DFT results

| formula | symmetry | functional | result |
|---|---|---|---|
| Ta₄₉As₆Se₁₇ | Pm, No. 6 | r²SCAN+rVV10 | magnetization M 0.00 Bohr magnetons per atom |
| RbFeSe2 | C2/c | r²SCAN+rVV10 | density ρ 4.29 g/cm^3; ΔE vs. competing phases -51 meV per atom; atomization energy per atom 3.72 eV/atom |